Simulation summary

hexagonal La₂O₃ (space group P3̄m1, trigonal), vanadium-for-La substitution, total magnetic moment 3 μB for q = -1 and 4 μB for q = -2, metastable configuration at q = -1 | HISS (remark: it has rearranged away from the named sites; this method missed its lab check) | transition level above valence band (-1/-2): 5.41 eV | transition level below conduction band (-1/-2): 0.49 eV
wurtzite GaN (space group P63mc), Mn on Ga's site next to interstitial N, in its lowest form at each charge | HSE06 hybrid DFT (remark: not checked against measurements) | transition level above valence band (+1/0): 1.01 eV | pressure coefficient of the transition level's height above the valence band (+1/0): 8 meV/GPa | pressure coefficient of the transition level's depth below the conduction band (+1/0): 30 meV/GPa
Si, pair made of a substitutional Te atom and a substitutional In atom, overall spin moment 0 μB when the defect charge is +1, 1 μB when it is 0 | DD-r²SCAN (remark: depends on the cell's size) | transition level above valence band (+1/0): 1.01 eV | transition level below conduction band (+1/0): 0.14 eV
diamond (C), pair made of a H interstitial and a native C interstitial, overall spin moment 0 μB when the defect charge is +1, 1 μB when it is 0 | r2SCAN meta-GGA (remark: this method missed its lab check) | transition level above valence band (+1/0): 0.58 eV | transition level below conduction band (+1/0): 3.77 eV
AlN, pair made of a Zn-for-Al substitution and a Ge-for-Al substitution, ground-state configuration in each charge state | DD-r²SCAN (remark: not checked against measurements) | transition level above valence band (+1/0): 0.91 eV | pressure coefficient of the transition level's height above the valence band (+1/0): -4 meV/GPa | pressure coefficient of the transition level's depth below the conduction band (+1/0): 47 meV/GPa
zinc-blende GaP (space group F-43m), Pt on Ga's site, net spin 2 μB at charge +1 and 3 μB at charge 0 | r2SCAN meta-GGA (remark: the spin is unsure; this method missed its lab check) | transition level above valence band (+1/0): 0.20 eV | transition level below conduction band (+1/0): 1.65 eV
GaAlSb₂ (space group P4̄m2, tetragonal), Ge-for-Sb substitution, chemically ordered alloy | DD-RSH-CAM + a hydrogenic model with r²SCAN's band mass (remark: spin-orbit coupling matters here, and is left out; this method missed its lab check) | transition level above valence band (0/-1): 0.02 eV | transition level below conduction band (0/-1): 1.14 eV
β-Si₃N₄ (space group P6₃/m, hexagonal), pair made of a Hf-for-Si substitution and a C-for-Si substitution, total magnetic moment 1 μB for q = +1 and 0 μB for q = 0, metastable configuration at q = +1 | DD-r²SCAN | transition level above valence band (+1/0): 0.79 eV | transition level below conduction band (+1/0): 6.16 eV
CO on S's site in free-standing monolayer 1T-SnS2 | r²SCAN+rVV10 (remark: such values missed their lab check) | transition level above valence band (+1/0): 0.93 eV | transition level below conduction band (+1/0): 1.02 eV | transition level relative to the vacuum level (+1/0): -6.18 eV | transition level above valence band (0/-1): 2.11 eV | transition level below conduction band (0/-1): -0.15 eV | transition level relative to the vacuum level (0/-1): -5.01 eV
baddeleyite-type HfO₂, pair made of a F-for-O substitution and a Ba-for-Hf substitution, O site type: 3 × Hf at mean 2.08 Å, spin polarization 0 μB at q = +1 and 1 μB at q = 0 | HSE06 hybrid DFT (remark: one charge is never the lowest (negative U)) | transition level above valence band (+1/0): 1.44 eV | transition level below conduction band (+1/0): 4.28 eV
α-quartz SiO₂ (space group P3₂21, trigonal), B interstitial, total magnetic moment 1 μB for q = 0 and 0 μB for q = -1, metastable configuration at q = 0 | r2SCAN meta-GGA (remark: one charge is never the lowest (negative U); this method missed its lab check) | transition level above valence band (0/-1): 3.61 eV | transition level below conduction band (0/-1): 2.99 eV
cristobalite-like GeSe₂ (space group I4̄2d, tetragonal), vanadium-for-Ge substitution | HSE06 hybrid DFT (remark: less sure for a partly filled d or f shell; a charge may not be stable; the host's gap may be too narrow; this method missed its lab check) | transition level above valence band (+1/0): 0.06 eV
MgZn7Se8 (space group F-43m), Sb on Zn's site, an ordered alloy, on the 4b site with 4 Se neighbours at a mean 2.47 Å | G0W0 from r²SCAN + r²SCAN relaxation energies (remark: the host's gap may be too narrow; not converged with the cell's size; not checked against measurements) | transition level above valence band (+2/+1): 0.52 eV | transition level above valence band (+1/0): 2.22 eV
an extra Sc atom in hydrogenated amorphous silicon nitride (SiN:H) with 20% H, mean over cells' lowest sites | PBEsol on r²SCAN geometries (remark: not checked against measurements; the glass is a bond-switching model; the guest binds to a flaw of the glass in some cells) | transition level above valence band (+3/+1): 0.64 eV | transition level above valence band (+1/0): 2.83 eV
beta-Ga₂O₃, pair made of a H interstitial and a Zn-for-Ga substitution, ground-state configuration in each charge state | r2SCAN meta-GGA (remark: not checked against measurements) | transition level above valence band (+1/0): 0.04 eV | pressure coefficient of the transition level's height above the valence band (+1/0): -5 meV/GPa | pressure coefficient of the transition level's depth below the conduction band (+1/0): 50 meV/GPa
Hf adatom defect on a suspended 1T-HfS₂ monolayer | dielectric-dependent range-separated hybrid r²SCAN (remark: such values missed their lab check) | transition level above valence band (+2/+1): 1.52 eV | transition level below conduction band (+2/+1): 1.54 eV | transition level relative to the vacuum level (+2/+1): -5.98 eV | transition level above valence band (+1/0): 1.89 eV | transition level below conduction band (+1/0): 1.16 eV | transition level relative to the vacuum level (+1/0): -5.60 eV